Computed values

Calculations on Na on Ga's site at the threading mixed (a+c) dislocation in GaN (P63mc) (Burgers vector 1/3⟨11-23⟩, line along [0001], glide plane (1-100), lowest core structure found, one defect per 10.4 Å of line) with DFT (r2SCAN) yield a distance from Na to its nearest atom (at the core, charge 0) of 2.22 Å, a Löwdin charge of Na (at the core, charge 0) of 0.84 e, a distance of its best site from the core's centre (charge 0) of 3.7 Å and an excess Voronoi volume of its best site in the clean core (charge 0) of 8.5 %. With DFT (r2SCAN), we obtain for an Na atom inserted into amorphous La2Si2O7 (charge +1, mean over cells' lowest sites) (remark: this method missed its lab check; a learned potential made the glass) a distance from Na to its nearest atom of 2.27 Å. With DFT (r2SCAN), we obtain for an added sodium atom in amorphous SiOₓ at x = 1.5 (charge +1, mean over cells' lowest sites) (remark: this method missed its lab check; the glass is a bond-switching model) a distance from Na to its nearest atom of 2.46 Å. Calculations on an Na atom inserted into amorphous Zn2SiO4 (charge +1, mean over cells' lowest sites) with DFT (r2SCAN) (remark: this method missed its lab check; a learned potential made the glass) yield a distance from Na to its nearest atom of 2.23 Å. Calculations on one Na atom inserted into an a-C:H network containing 36% hydrogen (charge +1, mean over cells' lowest sites) with DFT (r2SCAN) (remark: this method missed its lab check; the glass is a bond-switching model) yield a distance from Na to its nearest atom of 2.25 Å. With DFT (r2SCAN), we obtain for an Na atom inserted into amorphous Ga2O3 (charge +1, mean over cells' lowest sites) (remark: this method missed its lab check; a learned potential made the glass) a distance from Na to its nearest atom of 2.21 Å.